Formula & Space group & Case & Functional & Remark & Result \\
\hline
rhombohedral RbSmS2(10-14) on orthorhombic BiNbO4(100) & - & - & r2SCAN+rVV10 with HSE06 band edges & 4f levels left out; this method missed its lab check & conduction-band offset (RbSmS2 minus BiNbO4) 0.68 eV \\
Ba4NS & C2/m & - & r2SCAN+rVV10 & - & electric field gradient (EFG) V_zz at nitrogen nuclei -0.68 ×10²¹ V/m²; quadrupole asymmetry parameter for nitrogen 0.18; size of the N NMR quadrupolar coupling C_Q 0.337 MHz; highest pure quadrupole resonance frequency of nitrogen 0.268 MHz; electric field gradient (EFG) V_zz at sulfur nuclei 1.09 ×10²¹ V/m²; quadrupole asymmetry parameter for sulfur 0.81 \\
MgSiP2 & Pna21 & Mn on Mg's site, in the growth that favours it most & r2SCAN with HSE06 band edges & further charges may be stable & E_form (E_F at midgap) 0.19 eV \\
Ca2TiSnSi2O10 & P-1 & Si vacancy, in the growth that favours it most & r2SCAN with HSE06 band edges & further charges may be stable & charge-state +4 formation energy (E_F at the VB maximum) 0.32 eV \\
Rb(O2)3 & C2/c, no. 15 & - & r2SCAN shifted to the HSE06 gap & - & 589 nm refractive index 1.20 \\
Cu2CdGeSe2S2 & Fmm2 & - & DFT-r2SCAN & - & single-axis rms displacement u_rms (Cu, 298 K) 0.133 angstrom; single-axis rms displacement u_rms (Cd, 298 K) 0.126 angstrom; single-axis rms displacement u_rms (Ge, 298 K) 0.091 angstrom; single-axis rms displacement u_rms (Se, 298 K) 0.102 angstrom; single-axis rms displacement u_rms (S, 298 K) 0.101 angstrom \\
Zr3Ir2PdZn3 & P-62m & 193Ir Mössbauer spectrum & DFT-r2SCAN & - & quadrupole splitting ΔE_Q of Ir 4.99 mm/s; electric field gradient (EFG) V_zz at iridium nuclei 32.4 ×10²¹ V/m²; quadrupole asymmetry parameter for iridium 0.00 \\
CaLa2Ta2N6 & I4/mmm, no. 139 & - & r2SCAN shifted to the HSE06 gap & - & direct absorption edge (α = 10 μm⁻¹) 2.57 eV \\
C38H20N4O2 & P-1 & - & r2SCAN+rVV10 shifted to the HSE06 gap & - & α_direct at λ = 589 nm 38 per μm \\
La3IrGa3Sn2 & P-62m & - & DFT-r2SCAN & - & quadrupole asymmetry parameter for lanthanum 0.29; electric field gradient (EFG) V_zz at iridium nuclei 2.09 ×10²¹ V/m²; quadrupole asymmetry parameter for iridium 0.00 \\
Sc3Ir2Au & P4/mmm, no. 123 & - & DFT-r2SCAN & - & size of the Au NMR quadrupolar coupling C_Q 43.7 MHz; highest pure quadrupole resonance frequency of gold 21.8 MHz \\
BaCu2S2 & Pnma, no. 62 & - & r2SCAN with spin–orbit coupling & - & intrinsic charge-carrier density (n_i, 600 K) 3.1e+14 cm⁻³ \\
CdS & P6_3mc, no. 186 & p-type carriers & HSE06 with spin–orbit coupling & - & largest ratio of power factor to scattering time at 300 K 8.4 ×10¹⁰ W/(m K² s); largest ratio of power factor to scattering time at 900 K 47 ×10¹⁰ W/(m K² s) \\
γ-BaP2O6 & - & 300 K & DFT-r2SCAN & - & grain-interior phonon thermal conductivity parallel to a at 100 nm grain size 0.95 W/m-K; lattice thermal conductivity along the b axis within a single 100 nm grain 1.6 W/m-K; intragrain lattice thermal conductivity along c for a grain size of 100 nm 1.1 W/m-K \\
MnAlSi & Pnma, no. 62 & n-type carriers & HSE06 with spin–orbit coupling & - & largest ratio of power factor to scattering time at 300 K 19 ×10¹⁰ W/(m K² s); largest ratio of power factor to scattering time at 600 K 53 ×10¹⁰ W/(m K² s); largest ratio of power factor to scattering time at 900 K 80 ×10¹⁰ W/(m K² s) \\
CaAuZn & Pnma, no. 62 & - & DFT-r2SCAN & - & electric field gradient (EFG) V_zz at gold nuclei 15.8 ×10²¹ V/m²; quadrupole asymmetry parameter for gold 0.21 \\
BaPdAuSb2 & P2_1/m, no. 11 & - & r2SCAN+rVV10 & - & electric field gradient (EFG) V_zz at gold nuclei -4.28 ×10²¹ V/m²; quadrupole asymmetry parameter for gold 0.06; size of the Au NMR quadrupolar coupling C_Q 56.6 MHz; highest pure quadrupole resonance frequency of gold 28.3 MHz \\
Rb2IrNb3O12 & R-3m, no. 166 & - & DFT-r2SCAN & - & size of the Ir NMR quadrupolar coupling C_Q 309 MHz; highest pure quadrupole resonance frequency of iridium 154 MHz \\
Ti2V2Co & I4/mmm & - & r2SCAN with spin–orbit coupling & - & magnetocrystalline anisotropy energy per unit volume -0.037 MJ/m³; magnetic anisotropy energy (MAE) -0.016 meV per magnetic atom \\
Eu(SCN)2 & C2/c, no. 15 & - & r2SCAN+U & - & spin-wave bandwidth 0.51 meV \\
V4AuC3 & P6_3/mmc, no. 194 & Au-197 Moessbauer spectrometry & DFT-r2SCAN & - & quadrupole splitting ΔE_Q of Au -1.73 mm/s; electric field gradient (EFG) V_zz at gold nuclei -16.3 ×10²¹ V/m²; quadrupole asymmetry parameter for gold 0.00 \\
Zr2AtBr5 & Amm2 & - & r2SCAN+rVV10 shifted to the HSE06 gap & - & α_direct at λ = 589 nm 20 per μm \\
CNAS (Ca3Al3NbSi2O14) & - & Ti(Al) & DD-RSH-CAM & - & (+1/0) defect level below the bottom of the conduction band 2.15 eV \\
La3Ir2Pd2Ge4 & Immm, no. 71 & Ir-193 Moessbauer spectrometry & DFT-r2SCAN & - & quadrupole splitting ΔE_Q of Ir -0.31 mm/s; electric field gradient (EFG) V_zz at iridium nuclei -1.96 ×10²¹ V/m²; quadrupole asymmetry parameter for iridium 0.28 \\
amorphous Sb23Si6Se63.9S7.1 & - & - & r2SCAN+D3 & a learned potential made the glass; the network and its density may be an artifact of the potential & calculated E_g excluding tail states 1.718 eV \\
CrCoPt2 & I4/mmm, no. 139 & - & r2SCAN with spin–orbit coupling & - & magnetocrystalline anisotropy energy per unit volume 4.17 MJ/m³; magnetic anisotropy energy (MAE) 0.72 meV per magnetic atom \\
cubic BAs(110) on top of orthorhombic Sr3P4(100) & - & - & r2SCAN+rVV10 & - & separation work 0.84 J/m2 \\
Ba2YCr3O7 & Pmmm, no. 47 & - & r2SCAN with spin–orbit coupling & - & magnetocrystalline anisotropy energy per unit volume 0.037 MJ/m³; magnetic anisotropy energy (MAE) 0.014 meV per magnetic atom \\
K4OsO4 & I4/m, no. 87 & - & DFT-r2SCAN & - & electric field gradient (EFG) V_zz at osmium nuclei 30.6 ×10²¹ V/m²; quadrupole asymmetry parameter for osmium 0.00 \\
Y2CoAuC & P4/mmm, no. 123 & Au-197 Moessbauer spectrometry & DFT-r2SCAN & - & quadrupole splitting ΔE_Q of Au -0.10 mm/s \\
R-3 ZnGeO3(0001) on Fm-3m PbSe(111) & - & - & r2SCAN+rVV10 with HSE06 band edges & this method missed its lab check & conduction-band offset (ZnGeO3 minus PbSe) 0.77 eV \\
FeAuO4 & I4_1md, no. 109 & - & r2SCAN with spin–orbit coupling & - & orbital magnetic moment of iron with spins along c 0.019 μB; orbital moment μ_L of Fe with magnetisation parallel to [1 −1 0] 0.019 μB \\